First-principles data

Formula, Symmetry, Case, Theory, Remark, Result
Zn7Al, Fm-3m, "Ge substituting for Al, 1 in 4", EV93, -, density of states within about 0.4 eV of the Fermi level 0.303 states/eV per atom
Ba2As, Pnma, "As-site Sn (Sn_As), 1 in every 8 substituted", PBEsol, -, density of states within about 0.4 eV of the Fermi level 0.851 states/eV per atom
La5Si2Te, Fmmm, -, r²SCAN, doubtful: this method may have relaxed the cell to another structure than the given one, density of states within about 0.4 eV of the Fermi level 1.055 states/eV per atom
PtNi7Ge8, Cm, "Ni-site Ag (Ag_Ni) (site 4 of 5), 1 in every 14 substituted", PBEsol, -, density of states within about 0.4 eV of the Fermi level 0.335 states/eV per atom
ordered LaCuGe0.5Sn0.5, P-6m2, -, HSE06, -, density of states within about 0.4 eV of the Fermi level 0.225 states/eV per atom
Al2W5, R-3m, -, rMS-RPBEl, -, density of states within about 0.4 eV of the Fermi level 0.713 states/eV per atom
Ba5Ga2Sb, Fmmm, -, HSE06, -, density of states within about 0.4 eV of the Fermi level 0.736 states/eV per atom
ZrSc3N4, Pm-3m, -, LDA, -, density of states within about 0.4 eV of the Fermi level 0.153 states/eV per atom
Zr2Fe3Si, P63/mmc, "Hf substituting for Zr, 25% Hf", PBEsol, -, density of states within about 0.4 eV of the Fermi level 0.688 states/eV per atom; spin polarisation near the Fermi level -13.47 %; net spin moment of the cell 7.662 μB; largest spin moment on one atom 1.541 μB
Mn5Si3-type Zr5Si3, P6_3/mcm, "Zr-site Ru (Ru_Zr) (8-fold site), 5% Ru doping", HSE06, -, density of states within about 0.4 eV of the Fermi level 0.430 states/eV per atom
Hf6RuIn2, P-62m, "In-site Ga (Ga_In), 1 in every 6 substituted", r²SCAN+SOC, -, density of states within about 0.4 eV of the Fermi level 0.946 states/eV per atom
MoNiAl10, R-3, "Rh substituting for Ni, 1 in 4", HSE06, -, density of states within about 0.4 eV of the Fermi level 0.376 states/eV per atom
inverse perovskite Ca3TlN, -, "Ca-site Pb (Pb_Ca), 1 in every 24 substituted", LDA, -, density of states within about 0.4 eV of the Fermi level 0.683 states/eV per atom
MgGa2Al2, I4/mmm, "neutral Al on the Mg site (Al_Mg), supercell of 45 atoms", r²SCAN, doubtful, density of states within about 0.4 eV of the Fermi level 0.260 states/eV per atom
Fe8RuSi15, I4mm, -, HSE06, -, density of states within about 0.4 eV of the Fermi level 0.181 states/eV per atom
La2NiIn10, I4/mmm, "neutral In on the La site (In_La), supercell of 26 atoms", r²SCAN+SOC, doubtful, density of states within about 0.4 eV of the Fermi level 0.321 states/eV per atom